{"formula": "Sr3ZnTaNbO9", "sg": "P3m1", "xc": "GGA-PBEsol", "remark": "doubtful: the cell and its end members may not have kept one structure", "alloy formation enthalpy from the P-3m1 parent compounds Sr3ZnTa2O9 and Sr3ZnNb2O9 [meV atom⁻¹]": -0.291}